Simulation summary

According to PBE, a neutral Al vacancy (next to 9 Al, 3 Os and 2 Ru) in OsRuAl4 [C2/m] (36-atom cell, from the pure elements) (remark: doubtful: it includes the strain energy of another functional's geometry) has an E_f of 2.77 eV.

At the PBE level, V(Na)^{×} in monoclinic CsNaH2O2 [Pm] (supercell size: 48 atoms, reference: pure elements) shows an E_f of 2.95 eV.

According to r2SCAN, a neutral Si vacancy (site 2 of 2) in GeSi3O8 [Cmmm] (24-atom cell, from the pure elements) (remark: doubtful) has an E_f of 15.09 eV.

According to AM05, V(S)^{×} (site 2 of 3) in monoclinic Zn5S3Se2 [Cm] (supercell size: 30 atoms, reference: pure elements) (remark: doubtful: it includes the strain energy of another functional's geometry) has an E_f of 3.52 eV.